DFT results

Within r²SCAN, the (10-10) face of NiPRh in P-62m (t_film = 20.4 Å) is found to have a DOS near E_F (about ±0.2 eV) of 0.498 states/eV per atom.
Within LDA, the (110) face of AlSc2Y in P4mm (t_film = 4.7 Å) is found to have a DOS near E_F (about ±0.2 eV) of 1.611 states/eV per atom.